Simulation summary

Crystal  Case  Method  Remark  Result
clean In₀.₅Ga₀.₅As(110) slab  N atom (bonded to 3 H, and to Ga of the surface) of intact adsorbed NH3, 0.69 nm⁻² coverage  HSE06 ΔSCF on r2SCAN+rVV10 geometries  its lab check passed, but had no case like this; the alloy is an ordered stand-in  N 1s BE (vs. E_vac of the adsorbate-free surface, one-point calibration to experiment) 405.35 eV
gaseous La(OH)2  name: dihydroxolanthanum  G0W0@ωB97X-D3(BJ)//ωB97X-D3(BJ)  not checked against measurements  electron binding energy of occupied level 1, numbered downward from the highest with degenerate levels taken together 5.2 eV; electron binding energy of occupied level 2, numbered downward from the highest with degenerate levels taken together 10.9 eV; electron binding energy of occupied level 3, numbered downward from the highest with degenerate levels taken together 11.1 eV; electron binding energy of occupied level 4, numbered downward from the highest with degenerate levels taken together 14.7 eV; electron binding energy of occupied level 5, numbered downward from the highest with degenerate levels taken together 15.4 eV; electron binding energy of occupied level 6, numbered downward from the highest with degenerate levels taken together 25.0 eV